{"compound": "LaTcSi", "space_group": "P4/nmm", "method": "r2SCAN", "magnetic moment [μB per atom]": 0.0}
{"compound": "Ho₃Ni₆In₂", "space_group": "Im-3m", "method": "r2SCAN", "remark": "4f moments left out", "magnetic moment [μB per atom]": 0.0}
{"compound": "Fe₂SiO₄ spinel", "method": "r2SCAN+U", "magnetic moment [μB per atom]": 0.0}
{"compound": "RhGeTe", "space_group": "Pbca", "method": "r2SCAN+rVV10", "magnetic moment [μB per atom]": 0.0}